Computed values

MgGe2O3 (space group C2/m) by DFT (r2SCAN) → onset of strong absorption (10 per μm) 2.960 eV, reflectance at 589 nm 16.72 %, refractive index at 589 nm 2.383, extinction coefficient at 589 nm 0.000, refractive index at 193 nm 1.687, extinction coefficient at 193 nm 1.123
tetragonal Mn₄Co₃Ni (100) surface (space group I4/mmm, #139), 8.0 Å film by DFT (r2SCAN) → work function 4.37 eV
monoclinic YAgSnTe₃ (001) surface (space group P2₁/m, #11), 9.4 Å film by hybrid DFT (HSE06) → calculated band gap 1.60 eV
tetragonal WRh₂Cu (100) surface (space group I4/mmm, #139), 7.7 Å film by PET-OMAD-S (machine-learned potential) → surface energy 2.66 J/m2
orthorhombic TiV₆Mo₅ (010) surface (space group Cmmm, #65), 19.4 Å film by r2SCAN+SOC → work function 4.73 eV
CuTa2O6 (space group P-1), (001) surface, 11.9 Å film by hybrid DFT (HSE06) (remark: not the ground state) → ionization energy 6.56 eV
monoclinic La₃PtCu (010) surface (space group C2/m, #12), 4.0 Å film by hybrid DFT (HSE06) → work function 2.52 eV
triclinic CuNi₃V₄O₁₄ (space group P1, #1) by MACE-MPA-0 (machine-learned potential) → transverse speed of sound in a polycrystal 2.615 km/s, elastic Debye temperature 362.9 K
tetragonal Na₂ZnSnS₄ (space group I-42m, #121) by DFT (LDA) → hole mass (harmonic mean over directions) 1.490 m_e, shear modulus (Hill average) 7.29 GPa, Young's modulus (Hill average) 20.73 GPa, elastic constant C11 49.69 GPa, elastic constant C12 45.93 GPa, elastic constant C13 33.54 GPa
tetragonal ordered Sr₀.₅Ca₂.₅Mg₂ (space group P4/mmm, #123), point defect Zr_Ca (site 2 of 3), 1 in 20 by DFT-PBEsol → substitution energy 1.46 eV
Zr2Ti2Se5Te3 (space group P1), neutral Ti vacancy, 36-atom cell, from the pure elements by r2SCAN+D3(BJ) (remark: doubtful: it includes the strain energy of another functional's geometry) → formation energy 5.06 eV
α-neodymium metaborate (010) surface, 8.0 Å film by DFT-PBEsol → work function 5.89 eV
tetragonal TiNbSn₄ (space group I4/mcm, #140), neutral point defect V_Ti, 24-atom cell by DFT (r2SCAN) → mean outward shift of the defect site's first shell of neighbours -0.163 Å, largest shift of a host atom 0.542 Å
Pd3Te, (110) film, about 14 Å thick, with Zr for the outermost Pd by MS-B86bl → calculated band gap 0.00 eV
triclinic Sc₈Hf₂Zr (space group P-1, #2), point defect Ta_Sc (next to 2 Hf, 9 Sc and 1 Zr), 1 in 24 by DFT (r2SCAN) → substitution energy 0.48 eV
ZrTi7C4 (space group Pm), neutral Ti vacancy (site 5 of 5), 36-atom cell by DFT (r2SCAN) → density of states within about 0.4 eV of the Fermi level 0.608 states/eV per atom